Calculated properties

reaction Cu(P(CH3)3)Cp(g) + 1/2 Al(C2H5)3(g) → Cu(s) + 1/2 Al(C2H5)2Cp(g) + 1/2 CpH(g) + P(CH3)3(g) + 1/2 C2H4(g) by RPBE//rev-vdW-DF2 (remark: this method missed its lab check, putting depositions too far uphill) => reaction energy from total electronic energies -0.02 eV, reaction free energy at 200 °C with each gas at 1 bar -0.68 eV, reaction free energy at 300 °C with each gas at 1 bar -0.80 eV, reaction free energy at 400 °C with each gas at 1 bar -0.92 eV
reaction Ru(hfac)2(CO)2(g) + 7/9 (CH3)3CNH2(g) → Ru(s) + 4 CF3CHO(g) + 13/9 CH3CCH(g) + 7/9 HCN(g) + 2 CO(g), hfac: hexafluoroacetylacetonate by optB88-vdW//rev-vdW-DF2 (remark: this method missed its lab check, putting depositions too far uphill) => reaction energy from total electronic energies 9.05 eV, reaction free energy at 200 °C with each gas at 1 bar 2.78 eV, reaction free energy at 300 °C with each gas at 1 bar 1.60 eV, reaction free energy at 400 °C with each gas at 1 bar 0.44 eV
Rh(CH<sub>2</sub>CHCH<sub>2</sub>)(CO)<sub>2</sub>(g) + 3 O<sub>2</sub>(g) → Rh(s) + 3 CO<sub>2</sub>(g) + 2 CO(g) + 5/2 H<sub>2</sub>(g) by rev-vdW-DF2 (remark: this method missed its lab check, putting depositions too far uphill) => reaction energy from total electronic energies -10.77 eV, reaction free energy at 200 °C with each gas at 1 bar -13.12 eV, reaction free energy at 300 °C with each gas at 1 bar -13.52 eV, reaction free energy at 400 °C with each gas at 1 bar -13.92 eV
reaction Pt(CH3)2(CO)2(g) + 3/2 N2H4(g) → Pt(s) + 2 CO(g) + 2 H2(g) + 3/2 N2(g) + 2 CH4(g) by r²SCAN+rVV10//rev-vdW-DF2 (remark: this method missed its lab check, putting depositions too far uphill) => reaction energy from total electronic energies -0.95 eV, reaction free energy at 200 °C with each gas at 1 bar -4.60 eV, reaction free energy at 300 °C with each gas at 1 bar -5.21 eV, reaction free energy at 400 °C with each gas at 1 bar -5.83 eV
tungsten deposition via WCl<sub>5</sub>(g) + 5 SiH(CH<sub>3</sub>)<sub>3</sub>(g) → W(s) + 5 SiCl(CH<sub>3</sub>)<sub>3</sub>(g) + 5/2 H<sub>2</sub>(g) by r²SCAN+rVV10//rev-vdW-DF2 (remark: this method missed its lab check, putting depositions too far uphill) => reaction energy from total electronic energies -4.62 eV, reaction free energy at 200 °C with each gas at 1 bar -5.27 eV, reaction free energy at 300 °C with each gas at 1 bar -5.39 eV, reaction free energy at 400 °C with each gas at 1 bar -5.52 eV
reaction MoH2Cp2(g) + 2 SiH3CH3(g) → MoSi2(s) + 12/5 CpH(g) + 24/5 H2(g) by optB88-vdW//rev-vdW-DF2 (remark: this method missed its lab check, putting depositions too far uphill) => reaction energy from total electronic energies 0.70 eV, reaction free energy at 200 °C with each gas at 1 bar -1.96 eV, reaction free energy at 300 °C with each gas at 1 bar -2.44 eV, reaction free energy at 400 °C with each gas at 1 bar -2.93 eV
reaction TiI4(g) + 4 SiH2Cl2(g) → TiSi2(s) + SiCl2(g) + SiI2(g) + 6 HCl(g) + 2 HI(g) by RPBE//rev-vdW-DF2 (remark: this method missed its lab check, putting depositions too far uphill) => reaction energy from total electronic energies 8.39 eV, reaction free energy at 200 °C with each gas at 1 bar 4.99 eV, reaction free energy at 300 °C with each gas at 1 bar 4.35 eV, reaction free energy at 400 °C with each gas at 1 bar 3.70 eV
reaction Mo(N(CH3)2)4(g) + 2 CH3OH(g) → Mo(s) + 4 HN(CH3)2(g) + 2 HCHO(g) by optB88-vdW//rev-vdW-DF2 (remark: this method missed its lab check, putting depositions too far uphill) => reaction energy from total electronic energies 0.91 eV, reaction free energy at 200 °C with each gas at 1 bar -1.42 eV, reaction free energy at 300 °C with each gas at 1 bar -1.87 eV, reaction free energy at 400 °C with each gas at 1 bar -2.31 eV
the reaction Ir(cod)Cp(g) + 69/4 O2(g) → Ir(s) + 13 CO2(g) + 17/2 H2O(g), cod: 1,5-cyclooctadiene by optB88-vdW//rev-vdW-DF2 (remark: this method missed its lab check, putting depositions too far uphill) => reaction energy from total electronic energies -72.27 eV, reaction free energy at 200 °C with each gas at 1 bar -73.98 eV, reaction free energy at 300 °C with each gas at 1 bar -74.42 eV, reaction free energy at 400 °C with each gas at 1 bar -74.87 eV
reaction Co(CH2CHCH2)(CO)3(g) + 3/8 (CH3)3CNH2(g) → Co(s) + 3/8 CH3C(CH2)NH2(g) + 13/8 CH2CCH2(g) + 3/2 CO2(g) by RPBE//rev-vdW-DF2 (remark: this method missed its lab check, putting depositions too far uphill) => reaction energy from total electronic energies 1.40 eV, reaction free energy at 200 °C with each gas at 1 bar -0.16 eV, reaction free energy at 300 °C with each gas at 1 bar -0.45 eV, reaction free energy at 400 °C with each gas at 1 bar -0.74 eV
reaction Hf(CH3O)(MeCp)2(CH3)(g) + 2 SiH4(g) → HfSi2(s) + cyclo[C(CH2)CHCHCHCH](g) + 7/2 C2H2(g) + CO(g) + 15/2 H2(g) by optB88-vdW//rev-vdW-DF2 (remark: this method missed its lab check, putting depositions too far uphill) => reaction energy from total electronic energies 13.07 eV, reaction free energy at 200 °C with each gas at 1 bar 5.36 eV, reaction free energy at 300 °C with each gas at 1 bar 4.01 eV, reaction free energy at 400 °C with each gas at 1 bar 2.65 eV
reaction 5 MoH2Cp2(g) + 3 SiH3CH3(g) → Mo5Si3(s) + 53/5 CpH(g) + 36/5 H2(g) by r²SCAN+rVV10//rev-vdW-DF2 (remark: this method missed its lab check, putting depositions too far uphill) => reaction energy from total electronic energies 1.20 eV, reaction free energy at 200 °C with each gas at 1 bar -5.63 eV, reaction free energy at 300 °C with each gas at 1 bar -7.00 eV, reaction free energy at 400 °C with each gas at 1 bar -8.35 eV